r2SCAN+rVV10 predicts that the (221) surface of BeSb2 (space group C2/c) has a surface energy γ of 0.73 J/m².

r2SCAN+rVV10 gives Ti4PdZn (space group P4/mmm, No. 123) a bulk modulus K of 138 GPa.

r2SCAN+rVV10 predicts that IrPSe (space group P213) has a bulk modulus K of 193 GPa.

r2SCAN gives the (001) surface of W3Re (space group Cmmm) (remark: on the W side of (001), with the saddle 0.12 eV below the gas) a dissociative adsorption barrier of gas-phase H2O (r2SCAN) of 0.00 eV.

r2SCAN predicts that Cd2ZnBeSe4 (space group Pmn21, No. 31) has a computed band gap of 1.74 eV.

r2SCAN predicts that the Ruddlesden-Popper Sr2ZrO4 (001) surface has a surface energy γ of 0.92 J/m².

r2SCAN+U, scaled to measurement predicts that Ca2HfO4 (space group Pmc21, No. 26) has a r2SCAN+U-derived photon energy of Mn(II) emission of 2.36 eV.

r2SCAN+rVV10 gives In2Te2S (space group Imm2, No. 44) a magnetization M of 0.00 μ_B/atom.